Computed values

| crystal | space group | functional | theoretical energy gap [eV] |
|---|---|---|---|
| orthorhombic Hf1 Si2 V1 | #65 | rVV10 | 0.00 |